Calculated properties

* rhombohedral In2Bi (R-3m, No. 166): DFT (r2SCAN) net spin moment 0.00 Bohr magnetons per atom
* orthorhombic CsCu2IBr2 (Cmcm, No. 63): r2SCAN+rVV10 formation energy from the elements -0.88 eV atom⁻¹
* tetragonal Tl2ZnSnSe4 (I-42m, No. 121): HSE06 with spin-orbit coupling difference between the direct and fundamental band gaps (HSE06+SOC) 0.00 eV, HSE06 energy gap without minus with spin-orbit interaction 0.20 eV
* monoclinic YMnPd (C2/m, No. 12): DFT (r2SCAN) average volume per atom 20.7 Å3/atom
* Mg4Ni2PtO8 (I4/mmm): r2SCAN+U maximum altermagnetic splitting ΔE_max 0.40 eV, average altermagnetic spin splitting 0.067 eV, energy of the lowest non-altermagnetic order relative to the lowest altermagnetic order 30.7 meV per magnetic atom
* GdRe4GeB (Cmmm): DFT (r2SCAN) average volume per atom 15.5 Å3/atom
* Na5AuSb2 (R-3m): DFT (r2SCAN) mass per unit volume 4.22 g/cc, atomisation energy per atom 2.29 eV atom⁻¹
* Rb2NiP2 (Cmcm): DFT (r2SCAN) average volume per atom 27.8 Å3/atom
* α-sodium antimony disulfide: r2SCAN+rVV10 mass per unit volume 3.67 g/cc, decomposition energy ΔE_d (compound minus competing phases) -59 meV per atom, atomisation energy per atom 3.33 eV atom⁻¹ [measured: NaSbS2 (β, NaCl type, high-temperature modification, Fm-3m): density = 3.6 g/cm³ (X-ray density)]
* rhombohedral Ta2CN (R-3m, No. 166), compare: mixture: DFT (PBEsol) GGA-PBEsol bandgap E_g 0.00 eV
* orthorhombic ThMoB4 (Cmmm, No. 65): DFT (PBEsol) mass per unit volume 9.24 g/cc, electronic density of states at the Fermi level N(E_F) 0.47 per eV per atom [measured: density = 9.05 g/cm³ (X-ray density, X-ray diffraction)]
* hexagonal Ti7In (P-6m2, No. 187): DFT (r2SCAN) net spin moment 0.00 Bohr magnetons per atom
* ZnCo2O3 (Cc): PBE+U net spin moment 0.00 Bohr magnetons per atom
* triclinic V2Te2O7F2 (P-1, No. 2): r2SCAN+rVV10 formation energy from the elements -2.07 eV atom⁻¹
* MgAlB5C3 (Pm): hybrid DFT (HSE06) net spin moment 0.00 Bohr magnetons per atom
* hexagonal Sc2Fe3As (P6_3/mmc, No. 194): DFT (r2SCAN) formation energy from the elements -0.47 eV atom⁻¹